Simulation summary

| compound | space group | functional | V/N [Å³ per atom] |
|---|---|---|---|
| InB4NP4 | R3m | MACE-MPA-0 (machine-learned potential) | 13.2 |